Simulation summary

- hafnium [P63/mmc], B–vacancy complex, boron with 6 Hf in its first coordination shell: RPBE on rescaled r²SCAN geometries (remark: not checked against measurements; a site further from the vacancy may bind it more) binding energy of interstitial boron to the vacancy excluding ZPE (positive for attraction) -0.03 eV, zero-point-corrected vacancy binding energy E_bind of interstitial B (ZPE from r2SCAN, positive when binding is favorable) -0.03 eV
- Ta2AlC [P63/mmc], bound B–vacancy pair, with the vacancy on the Ta site,, B with 2 Al and 4 Ta neighbors, one Al having left its site to become an antisite on the Ta sublattice: RPBE on rescaled r²SCAN geometries (remark: not checked against measurements; the lowest interstitial has a host atom off its site, which may take a high barrier to reach; in the undisturbed crystal it would dissolve less, bind to vacancies more strongly and perhaps move faster; a site further from the vacancy may bind it more) binding energy of interstitial boron to the vacancy excluding ZPE (positive for attraction) -0.08 eV, zero-point-corrected vacancy binding energy E_bind of interstitial B (ZPE from r2SCAN, positive when binding is favorable) 0.00 eV
- Ta4N5 [I4/m], B trapped at a vacancy of Ta, B next to 3 N: PBEsol on rescaled r²SCAN geometries (remark: not checked against measurements) binding energy of interstitial boron to the vacancy excluding ZPE (positive for attraction) 2.49 eV, zero-point-corrected vacancy binding energy E_bind of interstitial B (ZPE from r2SCAN, positive when binding is favorable) 2.49 eV
- TaN [P-62m], B trapped at a vacancy of Ta, the lowest of the inequivalent Ta sites, B next to 2 N: RPBE on rescaled r²SCAN geometries (remark: not checked against measurements; includes the vacancy's move to another kind of site) binding energy of interstitial boron to the vacancy excluding ZPE (positive for attraction) 1.85 eV, zero-point-corrected vacancy binding energy E_bind of interstitial B (ZPE from r2SCAN, positive when binding is favorable) 1.87 eV